Computed values

the GaNi$_{5}$Ir$_{2}$ (110) surface (Fmmm) (4.2 Å film) was studied in DFT (PBEsol), where its vacuum work function equals 5.23 eV. Within r²SCAN+rVV10, the AlNiHf$_{4}$ (101) surface (P4/mcc) (4.1 Å film) is found to have a vacuum work function of 3.83 eV. the InPtMg$_{2}$Sr (100) surface (I4mm) (8.7 Å film) was studied in DFT-LDA, where its vacuum work function equals 2.94 eV. Within HSE06 hybrid DFT, a (100) slab of uranium borocarbide (UBC) (Cmcm) (3.6 Å film) (remark: doubtful) is found to have a vacuum work function of 3.03 eV. Within DFT (PBEsol), the (010) surface of V2Se3 (Cm) (5.2 Å film) is found to have a vacuum work function of 4.80 eV. the CuNi$_{3}$ (010) surface (C2/m) (7.4 Å film) was studied in r2SCAN meta-GGA, where its vacuum work function equals 4.25 eV. the GaPtBa$_{2}$ (11$\bar{2}$0) surface (R3m) (9.0 Å film) was studied in MVS, where its vacuum work function equals 2.49 eV. Within r2SCAN meta-GGA, the Sn$_{2}$CdTe$_{3}$ (100) surface (I4/mmm) (6.6 Å film) is found to have a vacuum work function of 4.38 eV. A two-dimensional structure of Mo$_{3}$TaS$_{4}$Se$_{4}$ (Pm) (1 layer) was studied in r²SCAN+D3(BJ) (remark: doubtful), where its vacuum work function equals 5.57 eV. Within r2SCAN meta-GGA, the In$_{6}$Pd$_{4}$Sr (001) surface (I$\bar{4}$2m) (10.0 Å film) is found to have a vacuum work function of 4.20 eV. the AlPtCa (10$\bar{1}$0) surface (P$\bar{6}$2m) (17.8 Å film) was studied in MS1, where its vacuum work function equals 2.69 eV. Within DFT (PBEsol), a (11$\bar{2}$0) thin film of Cu$_{2}$YLaSi$_{2}$ (about 8 Å thick (on the ordered crystal's own axes), with Au for the outermost Cu) is found to have a vacuum work function of 3.79 eV. the BiRuAs (010) surface (P2$_{1}$/c) (6.4 Å film) was studied in DFT (PBEsol), where its vacuum work function equals 4.39 eV. the In$_{4}$Pt (101) surface (P4/nbm) (4.3 Å film) was studied in WC, where its vacuum work function equals 4.06 eV. Within r2SCAN meta-GGA, the Rh$_{2}$Ti$_{2}$Y (100) surface (I4/mmm) (6.3 Å film) is found to have a vacuum work function of 3.83 eV. Within r2SCAN meta-GGA, the ZnPdSr$_{2}$ (11$\bar{2}$0) surface (R3m) (8.8 Å film) is found to have a vacuum work function of 2.84 eV.